Calculated properties

* one O$_2$ molecule on free-standing graphene with a six-atom pore (one ring), chemisorbed, molecule dissociated: HSE06-D3(BJ) on r2SCAN+rVV10 geometries (remark: one such state, which may not be the lowest) largest antiparallel atomic moment, magnitude in the PAW sphere 0.56 Bohr magnetons, maximum atomic magnetic moment, absolute value integrated over the PAW sphere 0.56 Bohr magnetons